La-Pt-Al compound La2Pt6Al [P-3m1, no. 164] / r²SCAN / L* (CIELAB colour) 79 / colour parameter a* -2 / CIELAB b* 1 / CIELAB chroma 2